Computed values

crystal  functional  remark  result
melt-quenched amorphous molybdenum-cobalt-tungsten-boron (44 at.% Mo, 10 at.% Co, 6 at.% W and 40 at.% B)  r²SCAN  a learned potential made the glass  constant-volume specific heat (harmonic approximation, 100 K) 0.149 kJ/(kg K); constant-volume specific heat (harmonic approximation, 150 K) 0.213 kJ/(kg K); constant-volume specific heat (harmonic approximation, 200 K) 0.259 kJ/(kg K); constant-volume specific heat (harmonic approximation, 250 K) 0.291 kJ/(kg K); constant-volume specific heat (harmonic approximation, 300 K) 0.314 kJ/(kg K); constant-volume specific heat (harmonic approximation, 400 K) 0.343 kJ/(kg K)
melt-quenched amorphous Ga-doped ZnO (21 cation % Ga)  r2SCAN+rVV10  a learned potential made the glass  constant-volume specific heat (harmonic approximation, 100 K) 0.237 kJ/(kg K); constant-volume specific heat (harmonic approximation, 150 K) 0.332 kJ/(kg K); constant-volume specific heat (harmonic approximation, 200 K) 0.404 kJ/(kg K); constant-volume specific heat (harmonic approximation, 250 K) 0.457 kJ/(kg K); constant-volume specific heat (harmonic approximation, 300 K) 0.495 kJ/(kg K); constant-volume specific heat (harmonic approximation, 400 K) 0.542 kJ/(kg K)
melt-quenched amorphous La-Hf-O (cation ratio La:Hf = 73:27)  r2SCAN+rVV10  a learned potential made the glass  constant-volume specific heat (harmonic approximation, 100 K) 0.156 kJ/(kg K); constant-volume specific heat (harmonic approximation, 150 K) 0.219 kJ/(kg K); constant-volume specific heat (harmonic approximation, 200 K) 0.262 kJ/(kg K); constant-volume specific heat (harmonic approximation, 250 K) 0.292 kJ/(kg K); constant-volume specific heat (harmonic approximation, 300 K) 0.311 kJ/(kg K); constant-volume specific heat (harmonic approximation, 400 K) 0.335 kJ/(kg K)
amorphous La88Ti12 oxide  r2SCAN+rVV10  a learned potential made the glass  constant-volume specific heat (harmonic approximation, 500 K) 0.390 kJ/(kg K); constant-volume specific heat (harmonic approximation, 600 K) 0.398 kJ/(kg K)
melt-quenched amorphous (Hf0.76Ge0.24)O2  r2SCAN+rVV10  a learned potential made the glass  constant-volume specific heat (harmonic approximation, 100 K) 0.129 kJ/(kg K); constant-volume specific heat (harmonic approximation, 150 K) 0.190 kJ/(kg K); constant-volume specific heat (harmonic approximation, 200 K) 0.238 kJ/(kg K); constant-volume specific heat (harmonic approximation, 250 K) 0.274 kJ/(kg K); constant-volume specific heat (harmonic approximation, 300 K) 0.301 kJ/(kg K); constant-volume specific heat (harmonic approximation, 400 K) 0.337 kJ/(kg K)
melt-quenched amorphous germanium-tellurium-sulfur (20 at.% Ge, 52 at.% Te and 28 at.% S)  r2SCAN+rVV10  a learned potential made the glass  constant-volume specific heat (harmonic approximation, 100 K) 0.192 kJ/(kg K); constant-volume specific heat (harmonic approximation, 150 K) 0.225 kJ/(kg K); constant-volume specific heat (harmonic approximation, 200 K) 0.243 kJ/(kg K); constant-volume specific heat (harmonic approximation, 250 K) 0.254 kJ/(kg K); constant-volume specific heat (harmonic approximation, 300 K) 0.260 kJ/(kg K); constant-volume specific heat (harmonic approximation, 400 K) 0.267 kJ/(kg K)
melt-quenched amorphous copper-silicon-phosphorus (58 at.% Cu, 28 at.% Si and 14 at.% P)  r²SCAN  a learned potential made the glass  constant-volume specific heat (harmonic approximation, 500 K) 0.491 kJ/(kg K); constant-volume specific heat (harmonic approximation, 600 K) 0.496 kJ/(kg K)
melt-quenched amorphous germanium-tellurium-selenium (16 at.% Ge, 22 at.% Te and 62 at.% Se)  r2SCAN+rVV10  a learned potential made the glass  constant-volume specific heat (harmonic approximation, 500 K) 0.277 kJ/(kg K); constant-volume specific heat (harmonic approximation, 600 K) 0.278 kJ/(kg K)
amorphous Ge37Te56Se7  r2SCAN+rVV10  a learned potential made the glass  constant-volume specific heat (harmonic approximation, 100 K) 0.187 kJ/(kg K); constant-volume specific heat (harmonic approximation, 150 K) 0.212 kJ/(kg K); constant-volume specific heat (harmonic approximation, 200 K) 0.223 kJ/(kg K); constant-volume specific heat (harmonic approximation, 250 K) 0.229 kJ/(kg K); constant-volume specific heat (harmonic approximation, 300 K) 0.232 kJ/(kg K); constant-volume specific heat (harmonic approximation, 400 K) 0.236 kJ/(kg K)
melt-quenched amorphous In-Mg-Al-O (cation ratio In:Mg:Al = 68:18:14)  r2SCAN+rVV10  a learned potential made the glass  constant-volume specific heat (harmonic approximation, 500 K) 0.497 kJ/(kg K); constant-volume specific heat (harmonic approximation, 600 K) 0.513 kJ/(kg K)
amorphous Al78B10Li7Si5 oxide  r2SCAN+rVV10  a learned potential made the glass  constant-volume specific heat (harmonic approximation, 500 K) 1.06 kJ/(kg K); constant-volume specific heat (harmonic approximation, 600 K) 1.12 kJ/(kg K)
amorphous SiO<sub>2</sub>–TiO<sub>2</sub> (89 mol% SiO<sub>2</sub>, 11 mol% TiO<sub>2</sub>)  r2SCAN+rVV10  a learned potential made the glass  constant-volume specific heat (harmonic approximation, 500 K) 0.947 kJ/(kg K); constant-volume specific heat (harmonic approximation, 600 K) 1.01 kJ/(kg K)